Calculated properties

chalcopyrite AgTlTe2
functional: DFT (r2SCAN)
net moment: 0.00 μB per atom

CaRbCs2Cl5 (I4/mcm)
functional: r2SCAN+rVV10
density: 3.02 g/cm³
energy above competing phases: 123 meV/atom
cohesive energy: 3.64 eV/atom

SnHgNa2S4 (Pc)
functional: DFT (PBE)
volume: 28.2 Å³ per atom

W2Re2Os2BeB2 (Pbcn)
functional: DFT (r2SCAN)
density: 17.99 g/cm³
cohesive energy: 7.27 eV/atom
states at Fermi level: 0.40 per eV per atom